DFT results

formula & space group & theory & result \\
\hline
tetragonal BaNdMn$_{2}$O$_{5}$ & No. 123 & r2SCAN+U & d$_{NN}$(Mn–O) 2.02 Å; d$_{NN}$(Nd–O) 2.49 Å; d$_{NN}$(Ba–O) 2.82 Å \\
rhombohedral thallium arsenic selenide & No. 160 & r2SCAN+rVV10 & d$_{NN}$(As–Se) 2.40 Å; d$_{NN}$(Tl–Se) 3.15 Å \\
Hf3SiO8 & P-43m & r2SCAN & d$_{NN}$(Si–O) 1.67 Å; d$_{NN}$(Hf–O) 2.06 Å \\
orthorhombic boron nitride & No. 42 & r2SCAN+rVV10 & d$_{NN}$(B–N) 1.44 Å \\
tetragonal CuIn$_{3}$Sb$_{2}$Te$_{2}$ & No. 115 & r2SCAN+rVV10 & d$_{NN}$(Cu–Te) 2.60 Å; d$_{NN}$(In–Sb) 2.80 Å \\
tetragonal BeCdSn$_{2}$As$_{4}$ & No. 82 & r2SCAN+rVV10 & d$_{NN}$(Be–As) 2.28 Å; d$_{NN}$(Sn–As) 2.60 Å; d$_{NN}$(Cd–As) 2.61 Å \\
CeMg2H7 & P41212 & r2SCAN & d$_{NN}$(Mg–H) 1.91 Å; d$_{NN}$(Ce–H) 2.33 Å \\
rhombohedral YBiNi$_{2}$O$_{6}$ & No. 146 & r2SCAN+U & d$_{NN}$(Ni–O) 2.03 Å; d$_{NN}$(Bi–O) 2.11 Å; d$_{NN}$(Y–O) 2.20 Å \\
monoclinic Sr$_{2}$Ag(BO$_{3}$)$_{2}$ & No. 12 & r2SCAN & d$_{NN}$(B–O) 1.35 Å; d$_{NN}$(Ag–O) 2.14 Å; d$_{NN}$(Sr–O) 2.51 Å \\
orthorhombic Rb$_{2}$NaCoF$_{6}$ & No. 71 & r2SCAN+U & d$_{NN}$(Co–F) 1.91 Å; d$_{NN}$(Na–F) 2.27 Å; d$_{NN}$(Rb–F) 2.95 Å \\
cubic Ca$_{3}$LaP$_{3}$ & No. 198 & r2SCAN & d$_{NN}$(Ca–P) 2.87 Å; d$_{NN}$(La–P) 2.89 Å \\
tetragonal LaIrP & No. 109 & r2SCAN & d$_{NN}$(Ir–P) 2.39 Å; d$_{NN}$(La–Ir) 3.11 Å \\
marinite Li$_{2}$Co(SO$_{4}$)$_{2}$ & - & r2SCAN+U & d$_{NN}$(S–O) 1.46 Å; d$_{NN}$(Li–O) 1.89 Å; d$_{NN}$(Co–O) 2.08 Å \\
CaPt2AlSi & P4/nmm & r2SCAN & d$_{NN}$(Pt–Si) 2.41 Å; d$_{NN}$(Pt–Al) 2.55 Å; d$_{NN}$(Ca–Pt) 3.16 Å \\
orthorhombic BaAl$_{2}$Te$_{2}$Se$_{2}$ & No. 66 & r2SCAN+rVV10 & d$_{NN}$(Al–Se) 2.40 Å; d$_{NN}$(Al–Te) 2.60 Å; d$_{NN}$(Ba–Te) 3.49 Å \\
tetragonal Cu$_{2}$InAlSe$_{4}$ & No. 121 & r2SCAN & d$_{NN}$(Al–Se) 2.41 Å; d$_{NN}$(Cu–Se) 2.42 Å; d$_{NN}$(In–Se) 2.62 Å \\
NaCo(SO₄)F·2H₂O & P2₁/m & r2SCAN+U & d$_{NN}$(H–O) 0.98 Å; d$_{NN}$(S–O) 1.46 Å; d$_{NN}$(Co–F) 2.01 Å; d$_{NN}$(Na–F) 2.22 Å \\
tetragonal V$_{2}$O(PO$_{4}$) & - & r2SCAN+U & d$_{NN}$(P–O) 1.53 Å; d$_{NN}$(V–O) 2.05 Å \\
trigonal Bi$_{4}$GeS$_{7}$ & No. 164 & r2SCAN+rVV10 & d$_{NN}$(Bi–S) 2.72 Å; d$_{NN}$(Ge–S) 2.74 Å \\
cubic silver niobium oxide & - & r2SCAN & d$_{NN}$(Nb–O) 1.98 Å; d$_{NN}$(Ag–O) 2.80 Å \\
hexagonal Zr$_{2}$NiAs$_{2}$ & No. 194 & r2SCAN & d$_{NN}$(Ni–As) 2.26 Å; d$_{NN}$(Zr–As) 2.70 Å \\
trigonal AgScS$_{2}$ & No. 164 & r2SCAN & d$_{NN}$(Sc–S) 2.59 Å; d$_{NN}$(Ag–S) 2.78 Å \\
trigonal ZnSnVF$_{6}$ & No. 163 & r2SCAN+U & d$_{NN}$(Zn–F) 2.04 Å; d$_{NN}$(V–F) 2.09 Å; d$_{NN}$(Sn–F) 2.41 Å \\
trigonal La$_{6}$MnSn$_{2}$S$_{14}$ & No. 143 & r2SCAN & d$_{NN}$(Sn–S) 2.35 Å; d$_{NN}$(Mn–S) 2.62 Å; d$_{NN}$(La–S) 2.85 Å \\
rhombohedral lead sesquioxide & No. 148 & r2SCAN+rVV10 & d$_{NN}$(Pb–O) 2.17 Å \\
PtGaO4 & I41md & r2SCAN & d$_{NN}$(Ga–O) 1.94 Å; d$_{NN}$(Pt–O) 1.95 Å \\
stillwellite-type calcium borophosphate & - & r2SCAN & d$_{NN}$(B–O) 1.42 Å; d$_{NN}$(P–O) 1.50 Å; d$_{NN}$(Ca–O) 2.32 Å \\
orthorhombic Li$_{2}$PtH$_{2}$ & No. 71 & r2SCAN & d$_{NN}$(Pt–H) 1.65 Å; d$_{NN}$(Li–H) 1.99 Å \\
monoclinic Bi$_{5}$V$_{2}$O$_{12}$ & No. 5 & r2SCAN+U & d$_{NN}$(V–O) 1.75 Å; d$_{NN}$(Bi–O) 2.31 Å \\
triclinic Cu$_{3}$NiF$_{6}$ & No. 2 & r2SCAN+U & d$_{NN}$(Cu–F) 1.87 Å; d$_{NN}$(Ni–F) 1.98 Å \\
rhombohedral silver(I) arsenate & No. 161 & r2SCAN & d$_{NN}$(As–O) 1.69 Å; d$_{NN}$(Ag–O) 2.27 Å \\
rhombohedral calcium cyanamide & No. 166 & r2SCAN & d$_{NN}$(C–N) 1.23 Å; d$_{NN}$(Ca–N) 2.46 Å \\